DFT results

Task: estimate the HSE06 result for a V_O filled by one H in amorphous In-La-O, In:La = 5:1 (remark: a learned potential made the glass; not checked against measurements).
Answer: standard deviation over sites of the reaction energy per H of filling the vacancy from H2 gas (charge 0 when empty and +1 when filled, Fermi level at the conduction band minimum) 0.33 eV and standard deviation over sites of the reaction energy per H of filling the vacancy from H2 gas (charge +2 when empty and +1 when filled, Fermi level at the conduction band minimum) 0.14 eV